{"compound": "pristine GaAs(110)", "system": "C atom (bonded to O and 2 C) of intact adsorbed hexafluoroacetylacetone (enol), coverage 0.74 per nm²", "method": "r2SCAN ΔSCF on r2SCAN+rVV10 geometries", "remark": "its lab check passed, but had no case like this; less sure, as electrons probably drifted into a level that the hole pulls down", "C 1s binding energy (referenced to the vacuum level of the adsorbate-free surface, calibrated to one measured line) [eV]": 291.26}
{"compound": "monoclinic hafnia", "space_group": "P2₁/c, #14", "system": "C_O–Va_O, on the O site with 4 Hf neighbours at a mean 2.20 Å and the O site with 3 Hf neighbours at a mean 2.08 Å, net spin 0 μB at charge +2 and 1 μB at charge +1, in a metastable form at charge +1", "method": "DD-r2SCAN", "remark": "it has rearranged away from the named sites; one charge is never the lowest (negative U); one vibration describes it poorly; such values missed their lab check", "Huang–Rhys S of the final charge state +2 after a vertical transition at the geometry of charge state +1": 62, "effective harmonic phonon energy of the q = +2 potential energy curve in the +2/+1 configuration coordinate diagram [meV]": 20, "Huang–Rhys S of the final charge state +1 after a vertical transition at the geometry of charge state +2": 39, "effective harmonic phonon energy of the q = +1 potential energy curve in the +2/+1 configuration coordinate diagram [meV]": 25}
{"compound": "regular Si-O bond near the interface of SiO₂ on the polar faces of 4H-SiC", "system": "0.1 Å into the amorphous SiO2 from interface 1, the Si face, (0001), of 4H-SiC against SiO2, total charge 0, reaction: Si-O + H2O → Si-OH + H-O", "method": "RPBE", "remark": "one path at one site in one model; the bonds that change differ from those named; the climb out of an intermediate well exceeds this barrier; more than one step, with one saddle converged; not checked against measurements", "reverse reaction barrier [eV]": 0.04}
{"compound": "MgZnO₂ (Pmc21) with 6.25% of the Zn sites occupied by Al (1.3×10²¹ cm⁻³)", "system": "ordered alloy, periodic array of neutral dopants, at the undoped r2SCAN lattice, no spin-orbit coupling", "method": "TASK on r2SCAN geometries", "remark": "not checked against measurements", "rigid-band Fermi level above the CBM of the pristine host at the same electron density [eV]": 1.021, "g(EF) of the undoped host in the rigid-band model at equal electron concentration [per eV per cm³]": 2.3e+21}
{"compound": "bare GaN(10-10)", "system": "F atom (in F5W; bonded to W; F-W 1.88 Å) of the adsorbed product of the step WF6 → WF5* + F*, coverage 1.01 per nm²", "method": "r2SCAN on r2SCAN+rVV10 geometries", "remark": "the product may have lower forms; less sure, as electrons probably drifted into a level that the hole pulls down", "atoms-in-molecules (AIM) charge on F with the core vacancy present and its charge counted [e]": 0.05, "extra electrons in the adsorbate's Bader volumes with the core hole relative to the ground state (overestimate of charge transfer)": 0.48}
{"compound": "polar o-ZrO₂ co-doped on the cation sublattice with La (6.25%) and W (3.12%)", "system": "stress-free, one quasi-random Zr29La2WO64 cell, uniform polarization reversal with oxygen crossing the cation planes, through Pbcm", "method": "GGA-PBEsol", "remark": "not checked against measurements", "barrier height for polarization switching [meV per formula unit]": 126.1, "reaction energy of polarization switching, E_final − E_initial, without dopant rearrangement [meV per formula unit]": 2.2, "ferroelectric polarization Ps along c, half of the total reversal 2P_s [μC/cm²]": 67.2}
{"compound": "antimony replacing one cobalt atom in the outermost layer of the (110) surface of CoSi₂ terminated by cobalt and silicon", "system": "Sb relaxes off the site", "method": "rev-vdW-DF2", "remark": "this method missed its lab check on pure metals", "incorporation energy of Sb in place of Co (Sb supplied by gaseous SbH₃ minus 3/2 H₂, removed atom added to the ferromagnetic Co crystal) [eV]": -1.11, "ΔE_seg (this site minus the equivalent site at 3.8 Å depth) [eV]": -3.52}
{"compound": "amorphous Ga-Zn-O with Ga:Zn = 1:2", "system": "O atom (bonded to 1 Ga and 3 Zn; 3.22 Å from the defect) at an O vacancy with one H 2.1 Å away (charge +1; as H on metal; the missing O was bonded to 3 Ga; the metals nearest to the vacant site are Ga at 1.9 Å, Ga at 2.2 Å, Ga at 2.4 Å, Zn at 2.6 Å and Zn at 2.7 Å)", "method": "r2SCAN meta-GGA", "remark": "not checked against measurements; a learned potential made the glass; without the cell's charged background, about 0.2 eV higher per unit of positive charge; with the core hole its sign may differ", "ΔEB(O 1s, initial state) with respect to the pristine-film O average [eV]": 0.25, "defect-induced initial-state shift in the O 1s binding energy of the same atom [eV]": 0.16}
{"compound": "gaseous AsH2(tBu)", "system": "name: (tert-butyl)arsine", "method": "binary-encounter-Bethe (BEB) theory on G0W0 levels//ωB97X-D3(BJ)", "remark": "not checked against measurements", "Maxwellian electron-impact ionization rate coefficient at Te = 2 eV [m³/s]": 4.6e-16, "Maxwellian electron-impact ionization rate coefficient at Te = 3 eV [m³/s]": 3.7e-15, "Maxwellian electron-impact ionization rate coefficient at Te = 5 eV [m³/s]": 2.4e-14, "Maxwellian electron-impact ionization rate coefficient at Te = 10 eV [m³/s]": 1.2e-13}
{"compound": "amorphous mixed oxide of indium, gallium and zinc in the atomic proportions 2:1:3", "system": "O atom (bonded to 1 In and 3 Zn; 3.17 Å from the defect) at an O vacancy holding one H (charge +1; as H on metal; the missing O was bonded to 3 In and 1 Zn; nearest metals In at 2.0 Å, In at 2.1 Å, Zn at 2.5 Å, In at 2.6 Å and Zn at 3.2 Å)", "method": "LAK on r2SCAN geometries", "remark": "such values missed their lab check; a learned potential made the glass", "C_Q(¹⁷O) [MHz]": -2.56}
{"compound": "an intermediate of the gas-phase ligand exchange ReF6 + AlH(CH3)2 → ReHF5 + Al(CH3)2F", "system": "doublet, with both the old and the new bonds", "method": "ωB97X-D3(BJ)", "distance between the Re and F atoms whose bond is broken in the reaction [Å]": 2.14, "Mayer bond order (MBO) of the Re–F bond cleaved during the reaction": 0.39, "distance between the Al and H atoms whose bond is broken in the reaction [Å]": 1.86, "Mayer bond order (MBO) of the Al–H bond cleaved during the reaction": 0.20, "Re-H internuclear distance for the bond formed in going from reactants to products [Å]": 1.70, "Mayer bond index of the Re-H bond that the reaction creates": 0.73}
{"compound": "the aqueous equilibrium [Ce(C2H4NO2)2(H2O)5]⁺ ⇌ [Ce(C2H4NO2)2(OH)(H2O)3] + H2O + H⁺", "system": "ligand, in any protonation state: glycinate", "method": "ωB97M-V/SMD//B3LYP-D4 with 12 explicit outer waters", "remark": "this method missed its lab check; the method's mean absolute error on like measurements is 1.6 log units", "pK_a at 25 °C": 14.3, "standard reaction free energy ΔG° at 25 °C [kJ/mol]": 81.4}
{"compound": "O on N's site with added H near the interface of Si3N4 on the polar faces of GaN", "system": "6.0 Å into the GaN from interface 2, the N face, (000-1), of GaN against Si3N4", "method": "HSE06 hybrid DFT", "remark": "one site in one model; this method missed its lab check", "+2/0 CTL relative to the GaN VBM [eV]": 2.63}
{"compound": "the reaction CH3CCHCCH2* → CH3CCHCCH* + H* on Al-terminated NiAl(100)", "method": "rev-vdW-DF2", "remark": "not checked against measurements", "ΔE_rxn (species adsorbed separately) [eV]": 0.05}
{"compound": "the reaction AlH2(acac)* → AlH2* + acac* on Al/Cu-terminated η2-CuAl(001) (axes b < c < a)", "system": "acac: acetylacetonate", "method": "harmonic transition-state theory on rev-vdW-DF2", "remark": "this method missed its lab check on barriers; no saddle was found on the path", "log10 of the forward rate coefficient in s⁻¹ at 200 °C": 1.2, "log10 of the forward rate coefficient in s⁻¹ at 300 °C": 3.9, "log10 of the forward rate coefficient in s⁻¹ at 400 °C": 5.8, "log10 of the reverse reaction rate per site in s⁻¹ at unit coverages and 300 °C": 9.7, "log10 of the reaction probability per incident gas molecule at 300 °C": 0.0}
{"compound": "rutile (titanium dioxide)", "system": "Pd_Ti defect, charge +2, spin 1, about Cs symmetry, nucleus: Pd with 6 O at 1.94 to 1.97 Å, part of the defect, 1.94 Å from the atom with the most spin", "method": "DD-PBE0 on HSE06 geometries", "remark": "a lower, rearranged state exists", "spin density integrated over the atom's Voronoi cell [electrons]": 0.194}
{"compound": "gold at the coincidence boundary joining the (110) planes of molybdenum and body-centred cubic tantalum", "system": "one solute atom per 0.63 nm², matched at 9:8 surface cells, rotated by 19.5°, Ta strained by 1.1% and 1.1%", "method": "RPBE", "remark": "the same calculation in r2SCAN missed its lab check; an idealized interface, with no sites tried inside the Ta; an atom of the conductor has entered the other material", "ΔW_sep per solute atom (Rice-Wang), solute on the Ta fracture surface, negative for embrittlement [eV]": -2.56}
{"compound": "an adatom of Ni on free-standing monolayer 2H-WTe2", "method": "HSE06 hybrid DFT", "remark": "the same atoms are lower as another defect; a hybrid suits the metal reservoir poorly; not checked against measurements", "E^f[D^0] with fcc Ni as the Ni reservoir [eV]": 1.80}
{"compound": "gas-phase oxidative addition Ru(Me-amd)2(CO) + HI → RuH(Me-amd)2I(CO)", "system": "Me-amd: N,N'-dimethylacetamidinate", "method": "ωB97X-D3(BJ)", "remark": "the path may end in a higher isomer of the product", "net atomic charge of Ru in the product from Hirshfeld population analysis [e]": 0.45}
{"compound": "reactant complex of the gas-phase oxidative addition Ru(C2H5)Cp(CO) + HF → RuH(C2H5)CpF(CO)", "system": "singlet", "method": "PBE0-D3(BJ)//ωB97X-D3(BJ)", "remark": "not checked against measurements", "enthalpy relative to the separated reactants at 298 K [kJ/mol]": -35.0}
{"compound": "unsaturated bond on a Si atom bonded to three O atoms, close to the interface of SiO₂ on Si₀.₅Ge₀.₅(001) strained to match Si", "system": "3.6 Å into the amorphous SiO2 from interface 2, total charge 0, reaction: Si-H + HF → Si-F + H2", "method": "r2SCAN meta-GGA", "remark": "one path at one site in one model; the reactants have a lower arrangement; only H's modes are counted; not checked against measurements", "ZPE correction to Ea,fwd with ordinary hydrogen (protium) [eV]": -0.141, "ΔE_ZPE‡ (forward, D) [eV]": -0.099, "zero-point energy correction to the reverse barrier for hydrogen [eV]": 0.081, "ΔE_ZPE,rev (D) [eV]": 0.058, "ZPE correction to ΔE_rxn with ordinary hydrogen (protium) [eV]": -0.222, "ZPE correction to the reaction energy (D) [eV]": -0.157}
{"compound": "SnO₂(110) (rutile), hydroxylated, with 4.7 terminal OH/nm² and 4.7 bridging OH/nm²", "system": "C atom (in C2H6In; bonded to 3 H and In; one of 2 alike) of the adsorbed product of the step O-H* + InMe3 → O-InMe2* + CH4, coverage 0.78 per nm²", "method": "r2SCAN+rVV10", "remark": "the product may have lower forms", "d(C–H) [Å]": 1.09, "d(C–In) [Å]": 2.15, "z − z(top heavy atom of the adsorbate-free surface) [Å]": 2.2}
{"compound": "gas-phase silyl group transfer between MoCl₄ and Si₂Cl₆ producing Mo(SiCl₃)Cl₃ and SiCl₄", "method": "transition-state theory with Eckart tunneling on r2SCAN-D4//ωB97X-D3(BJ)", "remark": "not checked against measurements", "log10 rate constant (cm3 molecule-1 s-1, 100 °C, high-P limit)": -40.5, "log10 rate constant (cm3 molecule-1 s-1, 200 °C, high-P limit)": -35.2, "log10 rate constant (cm3 molecule-1 s-1, 300 °C, high-P limit)": -31.7, "log10 rate constant (cm3 molecule-1 s-1, 400 °C, high-P limit)": -29.2}
{"compound": "pristine Cu(100)", "system": "ordered monolayer of the amine C10H6F17N (R-NH2 → RNH2*, R = 1H,1H,2H,2H-perfluorodecyl), 2.63 molecules per nm², 1 per cell", "method": "r2SCAN+rVV10 on rev-vdW-DF2 geometries", "remark": "not checked against measurements", "average reaction energy per adsorbate (uncoated surface and gas as reference, negative = favourable) [eV]": -1.82, "work function of the bare surface [eV]": 4.67}
{"compound": "short-circuited Ir/o-Hf₀.₅Zr₀.₅O₂/Ir heterostructure (polar Pca2_1 phase, all layers (111)-oriented)", "system": "6 cation planes thick, ordered alloy, fcc Ir strained to fit the film, abrupt single-domain model, polarization counted from cubic fluorite, with 1/2 O removed and 1/2 F added for each outermost cation at its top interface, polarized toward the top interface, at the interface that the polarization points away from", "method": "r2SCAN+rVV10", "remark": "not checked against measurements", "N_contacts/A for O(film)–Ir(electrode) [per nm²]": 8.8, "shortest O(film)–Ir(electrode) distance [Å]": 1.98, "average O(film)–Ir(electrode) contact distance [Å]": 2.15, "N_contacts/A for Hf(film)–Ir(electrode) [per nm²]": 15.5, "shortest Hf(film)–Ir(electrode) distance [Å]": 2.99, "average Hf(film)–Ir(electrode) contact distance [Å]": 3.45}
{"compound": "the product complex of the gas-phase ligand exchange PtF6 + In(CH3)3 → Pt(CH3)F5 + In(CH3)2F", "system": "triplet", "method": "r2SCAN-D4//ωB97X-D3(BJ)", "remark": "not checked against measurements; strong spin-orbit coupling is left out", "enthalpy relative to the separated reactants at 298 K [kJ/mol]": -468.8}
{"compound": "atomic N on the Al-terminated γ-TiAl(110) surface", "system": "indices of the four-atom cell, 1.5 N atoms/nm², most stable site", "method": "r2SCAN+rVV10 on rescaled rev-vdW-DF2 geometries", "remark": "the same calculation in rev-vdW-DF2 missed its lab check on pure metals; the slab may have a lower magnetic state", "binding energy of N to the surface with respect to gaseous NH₃ minus 3/2 H₂ (negative when exothermic) [eV]": -1.21}
{"compound": "amorphous HfO2 on amorphous In3GaZn2O8", "system": "O atom (bonded to 1 H at 0.96 Å and 2 Hf at 2.15 to 2.25 Å; bonded to the added H; 1.0 Å into the amorphous HfO2 from the interface) at an O vacancy with added NH (charge +6; 0.7 Å into the amorphous In3GaZn2O8 from the interface) in a stack", "method": "r2SCAN ΔSCF on HSE06 geometries", "remark": "atoms' shifts narrowly missed their lab check; one small model of the interface; includes a wider rearrangement of the stack; atoms move off their sites; the passivant doesn't stay bonded at the defect; a lower structure may be missing", "O 1s BE shift (reference: mean peak position inside the amorphous HfO₂, defect absent) [eV]": 2.26}
{"compound": "amorphous Ga-Zn-O with Ga:Zn = 2:1", "system": "Zn atom (bonded to 4 O; 3.78 Å from the defect) at an O vacancy (charge 0; the missing O was bonded to 3 Ga; nearest metals Ga at 1.5 Å, Ga at 1.9 Å, Ga at 2.2 Å, Ga at 3.1 Å and Zn at 3.4 Å)", "method": "HSE06 on r2SCAN geometries", "remark": "such values missed their lab check; a learned potential made the glass; includes a lasting rearrangement of the glass", "C_Q(⁶⁷Zn) [MHz]": 29.1}
{"compound": "β-gallium(III) oxide", "space_group": "C2/m, #12", "system": "Li_Ga–Ti_Ga, charge +2, spin 3/2, on the Ga site with 4 O at a mean 1.84 Å and the Ga site with 6 O at a mean 2.00 Å, about Cs symmetry, nucleus: O with 1 Li at 1.89 Å and 2 Ga at 1.89 to 2.01 Å, 2.99 Å from the atom with the most spin, mean of 2 alike", "method": "HSE06 hybrid DFT", "remark": "the ground state is unsure", "isotropic hyperfine parameter a for ¹⁷O [MHz]": -20.3, "uniaxial hyperfine constant b of the oxygen-17 nucleus (A∥ = a + 2b) [MHz]": -41.5, "eQV_zz/h at the ¹⁷O nucleus [MHz]": -12.2, "quadrupole asymmetry parameter": 0.52, "spin density integrated over the atom's Voronoi cell [electrons]": 0.815, "PAW-sphere s spin population of the atom [electrons]": 0.013}
{"compound": "α-Al2O3", "space_group": "R-3c", "system": "interstitial W, net spin 0 μB at charge 0 and 1 μB at charge -1", "method": "r2SCAN meta-GGA", "remark": "a lower electronic state was found; one charge is never the lowest (negative U); such energies were too low in their lab check", "vertical photoionisation energy for electron release from charge state -1 [eV]": 3.60, "vertical emission energy for recombination of a valence band hole with the defect in charge state -1 [eV]": 3.55}
{"compound": "CH3 adsorbed on Al/Rh-terminated RhAl(110) precovered with 3.0 PF3 per nm²", "system": "1.01 nm² cell", "method": "r2SCAN+rVV10//rev-vdW-DF2", "remark": "the same calculation in rev-vdW-DF2 missed its lab check on clean surfaces", "adsorption energy, with more negative values meaning stronger binding [eV]": -1.87, "change in adsorption energy relative to the clean surface (positive = weaker binding) [eV]": 0.03}